Computed values

gaseous TiCl3(dmae), name: trichloro(2-dimethylaminoethoxo)titanium
functional: ωB97M-V//ωB97X-D3(BJ)
nitrogen 2p content of the orbital vacated by vertical electron removal: 43 %
chlorine 3p content of the orbital vacated by vertical electron removal: 30 %
hydrogen 1s content of the orbital vacated by vertical electron removal: 12 %
carbon 2p content of the orbital vacated by vertical electron removal: 6 %
√⟨r²⟩ of the orbital emptied upon vertical ionization: 2.3 Å

arsenic dangling bond with two Ga back-bond neighbors near the interface between Al2O3 and As-terminated GaAs(001), 0.7 Å into the GaAs from interface 1, the upper As-terminated (001) face of GaAs against Al2O3, total charge 0, reaction: As-H + H′2 → As-H′ + HH′
functional: HISS
remark: one path at one site in one model; an end point may not be fully relaxed; more than one step, with one saddle converged; the path dips below its start; not checked against measurements
barrier for the forward reaction: 1.38 eV

As-vacancy defect near the interface between HfO₂ and GaAs(110), 5.0 Å into the GaAs from interface 1, the upper (110) face of GaAs against HfO2, at a site bonded to 4 Ga, Fermi level at the VBM of GaAs, against grey As
functional: HISS
remark: one site in one model; not checked against measurements
ΔEf, charge state +3: 2.80 eV
ΔEf, charge state +2: 3.08 eV
ΔEf, charge state +1: 3.07 eV
ΔEf, charge state 0: 4.11 eV
ΔEf, charge state -1: 5.17 eV

rutile stannic oxide [P4₂/mnm], zinc replacing tin complexed with antimony replacing tin, +1 charge state, S = 1, near-C1 symmetry
functional: DD-PBE0 on HSE06 geometries
N↑ − N↓ summed over all O atoms: 2.03 electrons
N↑ − N↓ summed over all Sb atoms: 0.00 electrons
N↑ − N↓ summed over all Sn atoms: -0.03 electrons
N↑ − N↓ summed over all Zn atoms: 0.00 electrons

Ge dangling-bond defect of the Ge_2O≡Ge type near the interface of Al₂O₃ on Ge(001), 0.9 Å into the Ge from interface 1, the upper (001) face of Ge against Al2O3, total charge -1, reaction: Ge-H + H in a bond of the channel → bare Ge + H2
functional: HISS
remark: one path at one site in one model; not checked against measurements
Ea,rev: 1.67 eV

RuCl₄* → RuCl₃* + Cl* on Ru/Si-terminated RuSi(110) (CsCl-type) with 6.2 Cl per nm² already adsorbed, lateral cell area: 0.97 nm²
functional: RPBE//rev-vdW-DF2
remark: the saddle has no imaginary mode on a rigid slab; the surface itself rearranges; the layer rearranges into a higher form than its reference, and a lower one may exist; the search may have missed a lower arrangement of the layer; any barrier to entering the layer is left out; the top lies below the separated reactants or products
apparent activation barrier, referenced to the gas-phase reactant: 0.67 eV

Si(100)(2×1) with two H atoms per dimer (one on each Si), etch step (*Si)2(*SiH)Si(OCH3) + HCl(g) → (*Si)2SiCl(OCH3) + *SiH2 (HCl breaking the Si-Si dimer bond), 1.18 nm² slab model
functional: transition-state theory on HSE06-D3(BJ)//r2SCAN+rVV10 with a ωB97M-V cluster correction
remark: r2SCAN+rVV10 missed its lab check on barriers
common logarithm of the rate in s⁻¹ per empty site for crossing the barrier from the gas at 1 Torr and 25 °C: -16.8
common logarithm of the rate in s⁻¹ per empty site for crossing the barrier from the gas at 1 Torr and 250 °C: -8.3
common logarithm of the rate in s⁻¹ per empty site for crossing the barrier from the gas at 1 Torr and 600 °C: -3.6
log10 of the rate constant in s⁻¹ for reaction from the adsorbed state at 25 °C: -11.9
log10 of the rate constant in s⁻¹ for reaction from the adsorbed state at 250 °C: -1.4
log10 of the rate constant in s⁻¹ for reaction from the adsorbed state at 600 °C: 4.2

the reaction H2* → 2 H* on Al-terminated Al3Ti(110) precovered with 8.6 I per nm², 1.4 nm² cell
functional: rev-vdW-DF2
remark: the layer has a lower arrangement that the search missed; the surface itself rearranges; counts from the reactant's rearranged layer; the top may be too high, as its layer is in a higher form than the reactant's; the search may have missed a lower arrangement of the layer; may include a further rebuilding of the surface; a lower path may have been missed; DFT didn't follow the whole path
hydrogen–hydrogen distance in the transition structure (bond being broken): 0.94 Å
transition-state imaginary-mode wavenumber with immobile slab atoms, sign dropped: 602 cm^-1
Bader charge on the adsorbate in the transition state (net): -0.63 e
E_ZPE(TS) − E_ZPE(IS): -0.01 eV

alpha-quartz germania [P3₁21], fluorine replacing oxygen complexed with aluminum replacing germanium, charge -1, spin 1/2, about C1 symmetry, nucleus: Ge with 3 O at 1.79 Å, with the most spin
functional: r2SCAN on HSE06 geometries
remark: this charge is never the stable one
CQ(⁷³Ge): 15.2 MHz
net spin within the atom's Voronoi cell: 0.459 electrons

β-Si₃N₄(0001) covered with NH₂ (6.0 nm⁻²) and NH (6.0 nm⁻²), band of the scissor of NH2 bonded to Hf (mixed with the scissor of NH2 bonded to Hf and Si; 2 modes per cell) at the reacting site after the step N-HfCl(NH2)2* + NH3 → N-Hf(NH2)3* + HCl (earlier: HfCl4 binds at N-H and loses Cl as HCl, then NH3 replaces the grafted group's Cl with NH2, releasing HCl (twice)), A_cell = 1.5 nm²
functional: r2SCAN+rVV10
remark: such values missed their lab check in r2SCAN+rVV10; the product may have lower forms
ω_harm (lowest mode of the band): 1534 cm^-1
ω_harm (highest mode of the band): 1539 cm^-1

BaTiO₃ (perovskite, 8 f.u. cell, 1 Na in place of Ba, 1 Nb in place of Ti), one special quasirandom structure relaxed to zero stress, space group R3m, pseudocubic a ≤ b ≤ c
functional: r2SCAN+rVV10
remark: this method missed its lab check; the cell is polar, so this may be a frozen ferroelectric's response
a-axis soft-mode frequency: 74 cm^-1
soft TO mode frequency for E ∥ b: 74 cm^-1
soft-mode frequency (E ∥ c): 74 cm^-1
soft-mode fraction of the ionic dielectric constant along a: 0.18
fractional soft-mode contribution to ε_ion along b: 0.18
proportion of the ionic dielectric response along c arising from the soft phonon: 0.18

bare Rh(111) surface, Ti atom (in Cl2Ti; bonded to 2 Cl, and to 4 Rh of the surface) of the adsorbed product of the step TiCl3* → TiCl2* + Cl* (earlier: TiCl4 dissociates at its bond to Cl), at a coverage of 1.01/nm²
functional: RPBE ΔSCF on r2SCAN+rVV10 geometries
remark: not checked against measurements; the product may have lower forms; less sure for a transition metal in a compound
work-function-corrected Ti 2p3/2 binding energy shift vs. Ti with 4 bonded Cl neighbours in TiCl₄ vapour (Φ of the adsorbate-free surface added): -5.13 eV

initially bare Al(110), then modified (added Br: 1.1 per nm²), recoil ejection of AlBr from the surface, kick along the outward normal to the group AlBr as a whole, which has 7 Al-Al bonds to the surface and whose Al lies 2.32 Å below the highest atom, 0.90 nm² cell at 0 K, one trajectory after a recoil of 2.765 eV
functional: r2SCAN molecular dynamics
potential energy change at 23.44 fs: 0.32 eV
potential energy change at 50.71 fs: 0.94 eV
potential energy change at 81.88 fs: 1.54 eV
potential energy change at 120.84 fs: 1.97 eV
potential energy change at 171.48 fs: 2.29 eV

H-terminated Ge(111) (one H per surface Ge atom), ordered monolayer of the alkene C8H8 (Ge-H* + R-CH=CH2 → Ge-CH2CH2R*, R = phenyl), 3.61 molecules/nm², 2 per cell
functional: rev-vdW-DF2
number of adsorbate–surface bonds averaged over the molecules: 1 per molecule
average C(molecule)–Ge(surface) bond distance: 2.00 Å

cubic gallium(III) arsenide, oxygen replacing arsenic complexed with an arsenic antisite on the gallium site, charge 0, spin 1/2, about C3v symmetry, nucleus: O with 3 Ga at 1.98 Å, part of the defect, 3.11 Å from the atom with the most spin
functional: HSE06 hybrid DFT
remark: this charge is never the stable one; the cell is far too small for this state
PAW-sphere p spin population of the atom: -0.005 electrons

gas-phase proton-transfer reaction W(OH)₃F₃ + H₂O → W(OH)₄F₂ + HF
functional: ωB97X-D3(BJ)
r(W–F) of the reacting bond in the first reactant: 1.88 Å
Mayer bond order of the reacting W-F bond in the first reactant: 0.97
net charge on the W atom in reactant 1 by Hirshfeld partitioning: 0.91 e
separation between the H and O atoms of the second reactant's reacting bond: 0.96 Å
Mayer bond order (MBO) of the reactive H–O bond in the second reactant: 1.00

gas-phase protolysis SiH(N(CH3)2)3 + N2H4 → Si(N(CH3)2)3(NHNH2) + H2
functional: PBE0-D3(BJ)//ωB97X-D3(BJ)
298 K reaction enthalpy: -55.5 kJ mol⁻¹

near-interface C_O plus F in an a-SiO₂/a-InGaZnO₄ stack, d_int = 1.7 Å (in a-InGaZnO₄, from interface #1)
functional: TASK
remark: one site in one model; one charge is only metastable; the passivant doesn't stay bonded at the defect; includes a wider rearrangement of the stack; an unsure charge correction; the same calculation in HSE06 missed its lab check
(+3/+2) charge transition level above the VBM of amorphous InGaZnO₄: 3.69 eV

hydroxylated monoclinic HfO2(-111), with 2.3 terminal OH and 2.3 bridging OH per nm², band of the bend of OH bonded to two Hf (the 3rd highest in wavenumber of 3 such; one mode per cell) at the reacting site before the step O-H* + O-HfCl3* → (O)2HfCl2* + HCl (earlier: HfCl4 binds at O-H and loses Cl as HCl), 1.3 nm² cell
functional: rev-vdW-DF2
remark: such values missed their lab check in r2SCAN+rVV10
harmonic vibrational wavenumber ν̃: 763 cm^-1

Ti(CH₃)Cl₃ + SiH₂I₂ → TiCl₃I + SiH₂ICH₃ TS (ligand exchange, gas phase), singlet-state reaction
functional: ωB97X-D3(BJ)
magnitude of the imaginary vibrational frequency: 132 cm^-1
Ti···Si separation in the additional bonding contact between the reactants: 2.65 Å
Mayer bond order for the additional inter-reactant Ti-Si bond: 0.39
Ti···H separation in the additional bonding contact between the reactants: 1.98 Å
Mayer bond order for the additional inter-reactant Ti-H bond: 0.26
Hirshfeld charge of the first reactant fragment: -0.08 e

ordered Hf₀.₅Zr₀.₅O₂ [Pc], titanium replacing hafnium complexed with aluminum replacing hafnium, polar orthorhombic phase, Hf and Zr in alternate (001) planes, charge 0, spin 1/2, about C1 symmetry, nucleus: O with 1 Ti at 1.84 Å, 1 Zr at 2.26 Å and 1 Hf at 2.37 Å, 2.77 Å from the atom with the most spin
functional: r2SCAN on HSE06 geometries
remark: a lower, rearranged state exists; in a test radical the isotropic part was over 25% off the all-electron value
¹⁷O Fermi contact term: -9.06 MHz
electron–nuclear dipolar coupling constant T for ¹⁷O (A∥ = A_iso + 2T): -6.73 MHz

shorted metal-ferroelectric-metal structure of Pca2_1 Hf₀.₅Zr₀.₅O₂(111) with Ru(0001) as top and bottom electrodes, 6 cation planes thick, ordered alloy, hcp Ru strained to fit the film, abrupt single-domain model, polarization counted from cubic fluorite, with Hf in place of all the outermost cations at its top interface, at the bottom electrode
functional: r2SCAN+rVV10
remark: this method missed its lab check; includes any change in the interface's bonding
electron barrier change ΔΦn upon polarization switching (away from the electrode minus toward it): -0.23 eV
effective screening length λ: -0.029 Å

ZnInGaO4 [R3m], Gd on In's site, ordered model, neutral, 1e20 defects/cm³
functional: PBEsol (partly with r2SCAN force constants) + T-matrix and Boltzmann transport
remark: the same calculation in r2SCAN missed its lab check; the real, disordered material conducts heat much less well
average rate of phonon scattering by defects at 0.5 THz: 0.0053 ns⁻¹
average rate of phonon scattering by defects at 1 THz: 0.093 ns⁻¹
average rate of phonon scattering by defects at 1.5 THz: 0.65 ns⁻¹
average rate of phonon scattering by defects at 2 THz: 16 ns⁻¹
average rate of phonon scattering by defects at 3 THz: 27 ns⁻¹
average rate of phonon scattering by defects at 4 THz: 33 ns⁻¹

bilayer of α-In2Se3-type Al2Se3 (fourfold side down) in AbBcA CaAbC stacking, atomic planes listed from the bottom, A/B/C for anions and a/b/c for cations
functional: optB86b-vdW
remark: not checked against measurements; rough, as the gap is nearly or fully closed
valence band maximum with respect to the top-surface vacuum level: -6.593 eV
conduction band edge with respect to the vacuum level above the slab: -6.511 eV